Simulation summary

r2SCAN with spin–orbit coupling predicts that TaRuTe4 (Pmn21) (r2SCAN structure, axes a < b < c) (remark: without dispersion, so weakly bound layers or chains may lie too far apart) has a ballistic conductance per unit area across the (001) plane of 0.0474 ×10¹⁵ S/m², a ballistic conductance per unit area across the (100) plane of 0.242 ×10¹⁵ S/m², a ballistic conductance per unit area across the (010) plane of 0.0764 ×10¹⁵ S/m², a ballistic conductance per unit area across the (110) plane of 0.233 ×10¹⁵ S/m², a ballistic conductance per unit area across the (101) plane of 0.234 ×10¹⁵ S/m² and a ballistic conductance per unit area across the (011) plane of 0.0699 ×10¹⁵ S/m². r²SCAN predicts that SrRh₆As₄ (P6̄m2, No. 187) (r2SCAN structure) has a ballistic conductance per unit area across the (0001) plane of 0.403 ×10¹⁵ S/m², a ballistic conductance per unit area across the (101̄0) plane of 0.386 ×10¹⁵ S/m², a ballistic conductance per unit area across the (112̄0) plane of 0.396 ×10¹⁵ S/m² and a ballistic conductance per unit area across the (101̄1) plane of 0.395 ×10¹⁵ S/m². LAK gives TaRuB (Pmma) (r2SCAN structure, axes b < c < a) a ballistic conductance per unit area across the (111) plane of 0.764 ×10¹⁵ S/m². GGA-PBEsol gives Pt₃Ga (I4/mcm, No. 140) (r2SCAN structure) (remark: the lattice has imaginary phonons at 295 K in one or more functionals) a ballistic conductance per unit area across the (001) plane of 0.501 ×10¹⁵ S/m², a ballistic conductance per unit area across the (100) plane of 0.572 ×10¹⁵ S/m², a ballistic conductance per unit area across the (110) plane of 0.591 ×10¹⁵ S/m², a ballistic conductance per unit area across the (101) plane of 0.572 ×10¹⁵ S/m² and a ballistic conductance per unit area across the (111) plane of 0.580 ×10¹⁵ S/m². GGA-PBEsol gives tetragonal Al₃Zr (D023 structure) (remark: not checked against measurements) a ballistic conductance per unit area across the (001) plane of 0.294 ×10¹⁵ S/m², a ballistic conductance per unit area across the (100) plane of 0.440 ×10¹⁵ S/m², a ballistic conductance per unit area across the (110) plane of 0.437 ×10¹⁵ S/m², a ballistic conductance per unit area across the (101) plane of 0.437 ×10¹⁵ S/m², a ballistic conductance per unit area across the (111) plane of 0.434 ×10¹⁵ S/m² and a ballistic conductance per area, mean over all planes of 0.396 ×10¹⁵ S/m². GGA-PBEsol gives Nb5Ga3 (I4/mcm) (r2SCAN structure) a ballistic conductance per unit area across the (001) plane of 0.449 ×10¹⁵ S/m², a ballistic conductance per unit area across the (100) plane of 0.257 ×10¹⁵ S/m², a ballistic conductance per unit area across the (110) plane of 0.257 ×10¹⁵ S/m², a ballistic conductance per unit area across the (101) plane of 0.432 ×10¹⁵ S/m² and a ballistic conductance per unit area across the (111) plane of 0.415 ×10¹⁵ S/m². r2SCAN with spin–orbit coupling gives K₂SrIn₇ (Cmcm, No. 63) (r2SCAN structure, axes a < b < c) a ballistic conductance per unit area across the (001) plane of 0.129 ×10¹⁵ S/m², a ballistic conductance per unit area across the (100) plane of 0.189 ×10¹⁵ S/m², a ballistic conductance per unit area across the (010) plane of 0.155 ×10¹⁵ S/m², a ballistic conductance per unit area across the (110) plane of 0.184 ×10¹⁵ S/m², a ballistic conductance per unit area across the (101) plane of 0.189 ×10¹⁵ S/m² and a ballistic conductance per unit area across the (011) plane of 0.159 ×10¹⁵ S/m². HSE06 predicts that Pd₃S (Cmcm, No. 63) (r2SCAN structure, axes b < c < a) has a ballistic conductance per unit area across the (001) plane of 0.216 ×10¹⁵ S/m², a ballistic conductance per unit area across the (100) plane of 0.331 ×10¹⁵ S/m², a ballistic conductance per unit area across the (010) plane of 0.186 ×10¹⁵ S/m², a ballistic conductance per unit area across the (110) plane of 0.264 ×10¹⁵ S/m², a ballistic conductance per unit area across the (101) plane of 0.272 ×10¹⁵ S/m² and a ballistic conductance per unit area across the (011) plane of 0.197 ×10¹⁵ S/m². r2SCAN with spin–orbit coupling predicts that rutile NbO₂ (P4₂/mnm, No. 136) (r2SCAN structure) (remark: the lattice has imaginary phonons at 295 K in one or more functionals) has a ballistic conductance per unit area across the (001) plane of 0.926 ×10¹⁵ S/m², a ballistic conductance per unit area across the (100) plane of 0.440 ×10¹⁵ S/m², a ballistic conductance per unit area across the (110) plane of 0.423 ×10¹⁵ S/m², a ballistic conductance per unit area across the (101) plane of 0.857 ×10¹⁵ S/m² and a ballistic conductance per unit area across the (111) plane of 0.807 ×10¹⁵ S/m². GGA-PBEsol gives OsAl (Pm3̄m, No. 221) (r2SCAN structure) a ballistic conductance per unit area across the (001) plane of 1.26 ×10¹⁵ S/m², a ballistic conductance per unit area across the (110) plane of 1.37 ×10¹⁵ S/m² and a ballistic conductance per unit area across the (111) plane of 1.39 ×10¹⁵ S/m². LAK predicts that Zr₅Te₄ (I4/m, No. 87) (r2SCAN structure) has a ballistic conductance per unit area across the (001) plane of 0.291 ×10¹⁵ S/m², a ballistic conductance per unit area across the (100) plane of 0.303 ×10¹⁵ S/m², a ballistic conductance per unit area across the (110) plane of 0.300 ×10¹⁵ S/m², a ballistic conductance per unit area across the (101) plane of 0.290 ×10¹⁵ S/m² and a ballistic conductance per unit area across the (111) plane of 0.290 ×10¹⁵ S/m². r²SCAN predicts that orthorhombic SrNbO₃ (r2SCAN structure, axes a < c < b) has a ballistic conductance per unit area across the (001) plane of 0.513 ×10¹⁵ S/m², a ballistic conductance per unit area across the (100) plane of 0.518 ×10¹⁵ S/m², a ballistic conductance per unit area across the (010) plane of 0.445 ×10¹⁵ S/m², a ballistic conductance per unit area across the (110) plane of 0.533 ×10¹⁵ S/m², a ballistic conductance per unit area across the (101) plane of 0.451 ×10¹⁵ S/m² and a ballistic conductance per unit area across the (011) plane of 0.530 ×10¹⁵ S/m². r²SCAN gives Li₂PdIn (F4̄3m, No. 216) (r2SCAN structure) a ballistic conductance per unit area across the (001) plane of 0.850 ×10¹⁵ S/m², a ballistic conductance per unit area across the (110) plane of 0.810 ×10¹⁵ S/m² and a ballistic conductance per unit area across the (111) plane of 0.832 ×10¹⁵ S/m². HSE06 gives La₇Pd₃ (P6₃mc, No. 186) (r2SCAN structure) a ballistic conductance per unit area across the (0001) plane of 0.286 ×10¹⁵ S/m², a ballistic conductance per unit area across the (101̄0) plane of 0.196 ×10¹⁵ S/m², a ballistic conductance per unit area across the (112̄0) plane of 0.200 ×10¹⁵ S/m² and a ballistic conductance per unit area across the (101̄1) plane of 0.260 ×10¹⁵ S/m². HSE06 predicts that C11b TaNi₂ (r2SCAN structure) (remark: the lattice has imaginary phonons at 295 K in one or more functionals) has a ballistic conductance per unit area across the (001) plane of 0.476 ×10¹⁵ S/m², a ballistic conductance per unit area across the (100) plane of 0.543 ×10¹⁵ S/m², a ballistic conductance per unit area across the (110) plane of 0.596 ×10¹⁵ S/m², a ballistic conductance per unit area across the (101) plane of 0.542 ×10¹⁵ S/m² and a ballistic conductance per unit area across the (111) plane of 0.588 ×10¹⁵ S/m². GGA-PBEsol predicts that LuB₁₂ (Fm3̄m, No. 225) (r2SCAN structure) has a ballistic conductance per unit area across the (001) plane of 0.362 ×10¹⁵ S/m², a ballistic conductance per unit area across the (110) plane of 0.414 ×10¹⁵ S/m² and a ballistic conductance per unit area across the (111) plane of 0.425 ×10¹⁵ S/m². HSE06 predicts that SrCu2As2 (I4/mmm) (r2SCAN structure) has a ballistic conductance per unit area across the (001) plane of 0.264 ×10¹⁵ S/m², a ballistic conductance per unit area across the (100) plane of 0.336 ×10¹⁵ S/m², a ballistic conductance per unit area across the (110) plane of 0.341 ×10¹⁵ S/m², a ballistic conductance per unit area across the (101) plane of 0.326 ×10¹⁵ S/m² and a ballistic conductance per unit area across the (111) plane of 0.337 ×10¹⁵ S/m². HSE06 gives La₃Ni₃Zn (Cmcm, No. 63) (r2SCAN structure, axes a < b < c) a ballistic conductance per unit area across the (001) plane of 0.335 ×10¹⁵ S/m², a ballistic conductance per unit area across the (100) plane of 0.452 ×10¹⁵ S/m², a ballistic conductance per unit area across the (010) plane of 0.281 ×10¹⁵ S/m², a ballistic conductance per unit area across the (110) plane of 0.433 ×10¹⁵ S/m², a ballistic conductance per unit area across the (101) plane of 0.447 ×10¹⁵ S/m² and a ballistic conductance per unit area across the (011) plane of 0.322 ×10¹⁵ S/m². GGA-PBEsol predicts that LuIrSn (P6̄2m, No. 189) (r2SCAN structure) has a ballistic conductance per unit area across the (0001) plane of 0.610 ×10¹⁵ S/m², a ballistic conductance per unit area across the (101̄0) plane of 0.315 ×10¹⁵ S/m², a ballistic conductance per unit area across the (112̄0) plane of 0.316 ×10¹⁵ S/m² and a ballistic conductance per unit area across the (101̄1) plane of 0.556 ×10¹⁵ S/m². HSE06 gives ScAgSn (P-62m) (r2SCAN structure) a ballistic conductance per unit area across the (0001) plane of 0.130 ×10¹⁵ S/m², a ballistic conductance per unit area across the (101̄0) plane of 0.0812 ×10¹⁵ S/m², a ballistic conductance per unit area across the (112̄0) plane of 0.0786 ×10¹⁵ S/m² and a ballistic conductance per unit area across the (101̄1) plane of 0.120 ×10¹⁵ S/m². HSE06 predicts that Pt2Mo-type VNi₂ (remark: not checked against measurements; this method has a lower state, which isn't used) has a ballistic conductance per unit area across the (111) plane of 1.35 ×10¹⁵ S/m² and a ballistic conductance per area, mean over all planes of 1.13 ×10¹⁵ S/m². GGA-PBEsol gives BaMgSi (P4/nmm) (r2SCAN structure) a ballistic conductance per unit area across the (001) plane of 0.0463 ×10¹⁵ S/m², a ballistic conductance per unit area across the (100) plane of 0.0766 ×10¹⁵ S/m², a ballistic conductance per unit area across the (110) plane of 0.0754 ×10¹⁵ S/m², a ballistic conductance per unit area across the (101) plane of 0.0693 ×10¹⁵ S/m² and a ballistic conductance per unit area across the (111) plane of 0.0722 ×10¹⁵ S/m². r2SCAN with spin–orbit coupling predicts that SrPdIn (Pnma, No. 62) (r2SCAN structure, axes b < a < c) has a ballistic conductance per unit area across the (001) plane of 0.265 ×10¹⁵ S/m², a ballistic conductance per unit area across the (100) plane of 0.306 ×10¹⁵ S/m², a ballistic conductance per unit area across the (010) plane of 0.503 ×10¹⁵ S/m², a ballistic conductance per unit area across the (110) plane of 0.486 ×10¹⁵ S/m², a ballistic conductance per unit area across the (101) plane of 0.299 ×10¹⁵ S/m² and a ballistic conductance per unit area across the (011) plane of 0.464 ×10¹⁵ S/m². r2SCAN with spin–orbit coupling gives Y₃In₅ (Cmcm, No. 63) (r2SCAN structure, axes b < a < c) a ballistic conductance per unit area across the (001) plane of 0.320 ×10¹⁵ S/m², a ballistic conductance per unit area across the (100) plane of 0.341 ×10¹⁵ S/m², a ballistic conductance per unit area across the (010) plane of 0.263 ×10¹⁵ S/m², a ballistic conductance per unit area across the (110) plane of 0.297 ×10¹⁵ S/m², a ballistic conductance per unit area across the (101) plane of 0.322 ×10¹⁵ S/m² and a ballistic conductance per unit area across the (011) plane of 0.297 ×10¹⁵ S/m².